Calculated properties

DFT (r2SCAN) predicts that PaSc3Ru3 (No. 160) has a V/N of 19 Å3/atom. DFT (r2SCAN) predicts that Y3ScAu4 (No. 123) has a free-carrier plasma frequency of 5.06 eV, an RMS Fermi velocity of 6.25 ×10⁵ m/s, an electrical resistivity times electron MFP of 12.6 ×10⁻¹⁶ Ω m², a plasma frequency along the direction where it is lowest of 4.46 eV, a maximum plasma frequency of 5.34 eV and a best-axis ρλ of 11.3 ×10⁻¹⁶ Ω m².